Calculations on a (112̄0) slab of SrCuBi in No. 194 (film thickness 9.2 Å) with HSE12 yield an ionization potential (IP) of 4.0 eV.

With r2SCAN+rVV10, we obtain for a 2D sheet of HfZrTiS₆ in No. 8 (1-layer slab) an ionization potential (IP) of 6.5 eV.

Calculations on a (112̄0) slab of CsTlZn₂Sb₂ in No. 164 (film thickness 11.3 Å) with r2SCAN yield an ionization potential (IP) of 3.7 eV.

Calculations on a 2D sheet of α-ZrI₂ in No. 11 (4L) with r2SCAN+D3(BJ) yield an ionization potential (IP) of 4.1 eV.

With PBEsol, we obtain for the (010) surface of Cs2CaCd2S4 in C2/m (8.4 Å film) an ionization potential (IP) of 4.2 eV.

With HSE06, we obtain for a sheet of WSTe an ionization potential (IP) of 5.3 eV.

With HSE06, we obtain for a (100) slab of alpha-YSF (film thickness 20.5 Å) an ionization potential (IP) of 6.2 eV.

With r2SCAN, we obtain for a (001) slab of PdAgF₄ in No. 14 (film thickness 11.2 Å) an ionization potential (IP) of 7.0 eV.

Calculations on a (001) slab of Cd₂CuP₂O₈ in No. 2 (film thickness 6.5 Å) with HSE06 yield an ionization potential (IP) of 8.0 eV.

With TM, we obtain for a 2D sheet of NbOBr₂ in No. 2 (1-layer slab) an ionization potential (IP) of 5.7 eV.

Calculations on the (001) surface of K4InBr5 in I4/m (6.5 Å film) with HSE06 yield an ionization potential (IP) of 5.7 eV.

Calculations on a (010) slab of MnBiSe₂Br in No. 62 (film thickness 8.0 Å) with r2SCAN (remark: not the ground state) yield an ionization potential (IP) of 5.4 eV.